With optB88-vdW//rev-vdW-DF2, we obtain for adsorbed atomic H on (0001)-oriented ruthenium precovered with 1.9 × 10¹⁴ EtCp ligands/cm² (simulation cell of 1.59 nm² in the surface plane) (remark: the same calculation in rev-vdW-DF2 missed its lab check on clean surfaces) a formation energy (against H2(g)) of -0.56 eV.

With RPBE//rev-vdW-DF2, we obtain for Mo(321) with adsorbed SiHOH (remark: the same calculation in rev-vdW-DF2 missed its lab check; some starts fell apart, so it may be short-lived) a formation energy (against H2O(g), SiH4(g) and H2(g)) of -2.28 eV.